Calculations on a C atom (in C8H26N4Zr; bonded to 3 H and N; one of 8 alike) of reacted Zr(NMe2)4 (turned into C8H26N4Zr (with H2 from the slab, on O)) on hydroxylated m-HfO2(-111) termination (per nm²: 2.3 terminal OH, 2.3 μ-OH, 2.3 H2O) (adsorbate coverage of 0.76 per nm²) with r2SCAN+rVV10 (remark: other products may be lower) yield a shortest C-H bond distance of 1.09 Å, a longest C–H bond of 1.10 Å, a C–N bond length of 1.47 Å and a height relative to the topmost heavy atom of the surface before adsorption of 1.6 Å.
Calculations on a C atom (in C8H25HfN4; bonded to 3 H and N; one of 8 alike) of reacted Hf(NMe2)4 (turned into C8H25HfN4 (with H from the slab, on O)) on hydroxylated wurtzite ZnO(10-10) bearing terminal OH, bridging OH and H2O at 3.0, 3.0 and 3.0 per nm² respectively (adsorbate coverage of 0.75 per nm²) with r2SCAN+rVV10 (remark: other products may be lower) yield a shortest C-H bond distance of 1.09 Å, a longest C–H bond of 1.10 Å, a C–N bond length of 1.44 Å and a height relative to the topmost heavy atom of the surface before adsorption of 4.1 Å.
Calculations on a C atom (bonded to 3 H and N; C-N 1.44 Å; one of 6 alike) of intact adsorbed Zr(NMe2)4 on Si(100)-(2×1) with the dangling bond of every dimer atom saturated by one F (adsorbate coverage of 0.85 per nm²) with r2SCAN+rVV10 (remark: at best metastable, as a reacted form is lower) yield a shortest C-H bond distance of 1.09 Å, a longest C–H bond of 1.10 Å and a height relative to the topmost heavy atom of the surface before adsorption of 4.3 Å.
With r2SCAN+rVV10, we obtain for a C atom (in CH2Al; bonded to 2 H and Al) of the adsorbed product of the step O-AlMe2* → O-Al(CH2)* + CH4 (earlier: AlMe3 monomer binds at O-H and loses Me as CH4) on hydroxylated (0001) surface of α-Al2O3 with a bridging OH density of 15.3 nm⁻² (adsorbate coverage of 0.73 per nm²) (remark: the product may have lower forms) a shortest C-H bond distance of 1.09 Å, a longest C–H bond of 1.10 Å, a C–Al bond length of 1.85 Å and a height relative to the topmost heavy atom of the surface before adsorption of 2.7 Å.